Simulation summary

We ran r²SCAN on the (001) surface of Sc2Mg2Pt3 (space group I4/mmm) (slab: large) and found that its r2SCAN-calculated adsorption energy E_ads for CO is -1.20 eV. We ran r²SCAN on the (100) surface of BiIrSe (space group P213) and found that its r2SCAN-calculated adsorption energy E_ads for CO is -2.33 eV, its r2SCAN-calculated adsorption energy E_ads for NH₃ is -1.31 eV and its E_ads(CO) − E_ads(NH₃) (r2SCAN) is -1.02 eV.